DFT results

PBEsol run on CuAsTe2 in P-4m2, #115 finished: formation enthalpy = 0.11 eV/atom